PBE0-D3(BJ)//ωB97X-D3(BJ) run on gas-phase dissociative ionization e⁻ + AlMe3(SMe2) → AlMe3⁺ + Me2S + 2 e⁻ (remark: not checked against measurements) finished: thermodynamic threshold energy at 0 K = 9.52 eV
RPBE ΔSCF on r²SCAN+rVV10 geometries run on bare Al(111), Cl atom (in Cl2MoO2; bonded to Mo) of reacted MoO2Cl2 (split into ClMo (on Al), 2 × O (on Al) and Cl (on Al)), coverage 0.91 per nm² (remark: its lab check passed, but had no case like this; other products may be lower) finished: chlorine 2p3/2 electron binding energy below the Fermi level after calibration against a single experimental peak = 198.26 eV